{"compound": "Ge₃C", "space_group": "P4̄m2", "system": "+2.4% biaxial strain in the (110) plane", "method": "DFT-PBEsol", "density of states within about 0.2 eV of the Fermi level [states/eV per atom]": 0.108, "mean in-plane stress, positive in tension [GPa]": 4.014}
{"compound": "CaCu5-type lanthanum pentanickel", "space_group": "P6/mmm", "system": "-1% biaxial strain in the (0001) plane", "method": "DFT-PBEsol", "density of states within about 0.2 eV of the Fermi level [states/eV per atom]": 0.994, "spin polarisation near the Fermi level [%]": -26.23, "largest spin moment on one atom [μB]": 0.306, "energy relative to the unstrained cell [meV/atom]": 2.497, "mean in-plane stress, positive in tension [GPa]": -2.855}
{"compound": "Ni₃Sn₂Sb₂", "space_group": "Cm", "system": "+2% biaxial strain in the (001) plane", "method": "DFT-PBE", "density of states within about 0.2 eV of the Fermi level [states/eV per atom]": 0.434}
{"compound": "C49 hafnium digermanide", "method": "PW91", "density of states within about 0.2 eV of the Fermi level [states/eV per atom]": 0.248}